First-principles data

optB88-vdW gives the Mg_Li defect in Li3Ag in P63/mmc (1 out of 18) a DOS within ~0.4 eV of E_F of 0.328 states/eV per atom.
r2SCAN gives the Bi_Hf defect (site 2 of 2) in Hf4TiSe10 in C2/m (12.5% Bi-doped) (remark: doubtful) a DOS within ~0.4 eV of E_F of 0.152 states/eV per atom.
r²SCAN+rVV10 gives TiMoS3Se in P3m1 (remark: doubtful) a DOS within ~0.4 eV of E_F of 0.165 states/eV per atom.
LDA gives orthorhombic nickel germanide in Pnma a DOS within ~0.4 eV of E_F of 0.299 states/eV per atom.
PBEsol predicts that the Mo_Cu^× defect in WMoCuAl5 in P4/mmm (32-atom simulation cell) has a DOS within ~0.4 eV of E_F of 0.359 states/eV per atom.
PBE gives the C_N^× defect (site 2 of 2) in Zr5C2N3 in R-3m (40-atom simulation cell) a DOS within ~0.4 eV of E_F of 0.255 states/eV per atom.
r²SCAN+rVV10 predicts that the Ta_Ti defect (8-fold site) in Ti5Ge3 in P63/mcm (1 out of 20) has a DOS within ~0.4 eV of E_F of 0.658 states/eV per atom.
PBEsol predicts that the B_C defect (next to 3 Mo and 3 Zr) in Zr3MoC4 in R-3m (25% B-doped) has a DOS within ~0.4 eV of E_F of 0.261 states/eV per atom.